transition-state theory with Eckart tunneling on r²SCAN-D4//ωB97X-D3(BJ) predicts that the gas-phase elimination of N,N'-dimethylacetamidine from Rh(Me-amd)(CO)₂ + N₂H₄, forming Rh(NH₂NH)(CO)₂ (HMe-amd: N,N'-dimethylacetamidine, Me-amd: N,N'-dimethylacetamidinate) (remark: the same calculation in ωB97M-V missed its lab check on rates; overstated, as the saddle lies below the reactants) has a log10(k∞/cm³ molecule⁻¹ s⁻¹) at 100 °C of -12.7, a log10(k∞/cm³ molecule⁻¹ s⁻¹) at 200 °C of -11.8, a log10(k∞/cm³ molecule⁻¹ s⁻¹) at 300 °C of -12.0 and a log10(k∞/cm³ molecule⁻¹ s⁻¹) at 400 °C of -12.4. HSE06 on r²SCAN geometries predicts that interstitial Ni at the threading edge (a-type) dislocation in SiC (space group P63mc) (4H polytype, Burgers vector 1/3⟨11-20⟩, line along [0001], glide plane (1-100), lowest core structure found, one defect per 10.1 Å of line) (remark: the same calculation in r2SCAN missed its lab check in Si; the clean core has a lower form, which was corrected for; may not be converged with the cell's size; a better reconstructed core would probably bind less) has an Eb to the dislocation (Eb > 0 attractive), EF − E_VBM = 0.97 eV of 6.37 eV and an Eb to the dislocation (Eb > 0 attractive), EF − E_VBM = 1.89 eV of 6.64 eV. HSE06 on r²SCAN geometries gives an O atom (bonded to 2 In, 1 Ga and 1 Zn; 3.41 Å from the defect) at two interstitial H from a split H2 (charge 0; as one H on metal and a hydroxyl; the metals nearest to either H are Zn at 1.6 Å, Zn at 1.9 Å, Ga at 2.3 Å, Zn at 2.5 Å and In at 2.7 Å) in a-InGaZnO (In:Ga:Zn = 3:1:2) (remark: such values missed their lab check; a learned potential made the glass; includes a lasting rearrangement of the glass) a ¹⁷O QCC (C_Q) of 3.36 MHz. HSE06 gives a regular As–As bond with 2 extra F near the interface of As-terminated In₀.₅Ga₀.₅As(001) capped by Al₂O₃ (depth 1.2 Å in the In₀.₅Ga₀.₅As, upper As-terminated (001) face against Al₂O₃, interface 1) (remark: one site in one model; one charge is only metastable; the passivant doesn't stay bonded at the defect; includes a wider rearrangement of the stack; this method missed its lab check) a trap energy ET − EV for the +2/+1 transition, with respect to the In₀.₅Ga₀.₅As valence band of 0.53 eV. r²SCAN on r²SCAN+rVV10 geometries gives a C atom (bonded to 4 C) of intact adsorbed dicobalt hexacarbonyl tert-butylacetylene on bare Cu(111) (coverage 0.67 per nm²) (remark: partly dissociated, with a bond stretched by over 18%) a net Bader charge of the carbon atom in the ground state of 0.08 e, a Bader charge on core-ionised C, counting the hole's positive charge of -0.94 e and a gain in QTAIM electron population of the adsorbate due to the core hole (exaggerates the charge transfer) of 0.72. PBEsol ΔSCF on r²SCAN+rVV10 geometries gives a C atom (bonded to 3 H and C; one of 3 alike) of intact adsorbed tBuNH2 on hydroxylated monoclinic HfO₂(1̄11) surface (2.3 terminal OH/nm², 2.3 bridging OH/nm²) (surface coverage 0.76 nm⁻²) (remark: not checked against measurements) a core-level C 1s binding-energy shift (relative to C bonded to 3 H and C in gaseous tBuNH2) of -0.24 eV. harmonic transition-state theory on rev-vdW-DF2 predicts that the reaction Mo((CH3)3CN)2(N(CH3)2)2* → Mo((CH3)3CN)2(N(CH3)2)* + N(CH3)2* on Si-terminated tetragonal MoSi2(112) precovered with 1.8 (CH3)3CN per nm² (supercell area of 1.65 nm²) (remark: this method missed its lab check on clean surfaces' barriers; the barrier may be far too high, as the path may not begin at the reactant's lowest pose; the surface itself rearranges; the layer rearranges into a higher form than its reference, and a lower one may exist; may be too fast, as any rise to the separated fragments isn't counted) has a log10 of the reactive sticking probability at 300 °C, assuming no blocking by the layer of -9.5. r²SCAN+rVV10 predicts that a 4-atom Sn cluster on Si(100)-(2×1):H with one H on each dimer atom (lowest total energy among the structures sampled, no cluster-surface reaction) (remark: this method missed its lab check; the intact adatom is only metastable; rests on an intact structure that is metastable against reacting with the surface) has a cluster binding energy per atom vs. separated adatoms on the surface (positive = bound) of 1.40 eV and a detachment energy of one atom to an isolated adatom of 2.30 eV. r²SCAN-D4/SMD//B3LYP-D4 gives the aqueous cleavage of the Si-N bond of Si(OH)3-NHSi(NH2)3 (a cluster model of silicon nitride) by water (3 further explicit waters, in pure water, associative path) (remark: this method missed its lab check; the change with temperature is unreliable; ωB97M-V's Si-N barriers are far below those from measured etch rates) a log10 of the Eyring rate constant per bond (s⁻¹) in pure water at 80 °C of 2.3 and a log10 of the Eyring rate constant per bond (s⁻¹) in pure water at 160 °C of 2.6. rev-vdW-DF2 on r²SCAN+rVV10 geometries gives single Nb atom on unsupported 1H-phase MoTe₂ monolayer with one substitutional O at an upper-face Te site (remark: the same calculation in r2SCAN+rVV10 missed its lab check) an E_ads at the most favorable site, referenced to the isolated atom, positive for binding of 5.68 eV and an energy relative to an adatom on the pristine sheet at its deepest site of -3.29 eV. detailed balance with unit sticking on rev-vdW-DF2 predicts that Al(N,N'-diisopropylacetamidinate)Cl₂ adsorbed on Al-terminated Ni₂Al₃(101̄1) (iPr-amd: N,N'-diisopropylacetamidinate) (remark: this method missed its lab check on binding energies; some starts fell apart, so it may be short-lived) has a log10 k_des(200 °C) in s⁻¹ of 2.9, a log10 k_des(300 °C) in s⁻¹ of 6.0 and a log10 k_des(400 °C) in s⁻¹ of 8.2. r²SCAN+rVV10//rev-vdW-DF2 gives the reaction SiH(CH3)3* → SiH(CH3)2* + CH3* on Ru(0001) precovered with 2.5 acac per nm² (1.59 nm² cell, acac: acetylacetonate) (remark: the same calculation in rev-vdW-DF2 missed its lab check on clean surfaces' barriers; the saddle has no imaginary mode on a rigid slab; DFT didn't follow the whole path; an earlier saddle may be higher) an activation energy from the adsorbed reactant of 0.49 eV.